We ran PBEsol on Na2O6BrCl (Cm) and found that its volume per atom is 16.1 A^3/atom.
When Li₆MnCl₈ (Fm3̄m) is calculated with MACE-MPA-0 (machine-learned potential), the modulus of rigidity (Hill average) is 19.13 GPa, the VRH Young's modulus is 48.37 GPa, the elastic stiffness constant C11 is 53.76 GPa, the elastic stiffness constant C12 is 24.47 GPa, the elastic stiffness constant C44 is 22.87 GPa and the VRH Poisson's ratio is 0.265.
When BeCd3O4 (I-42m) is calculated with PBEsol, the directionally averaged hole effective mass (harmonic mean) is 1.512 m₀.
When Cr₇MoN₈ (Cm) ((001) in-plane biaxial strain of -0.75%) is calculated with PBE (remark: doubtful), the unit cell dimension a is 9.430 angstrom, the b is 5.446 angstrom, the c is 5.206 angstrom, the mass density is 7.105 g/cm³ and the out-of-plane strain ε_⊥ for the (001) orientation is 0.484 %.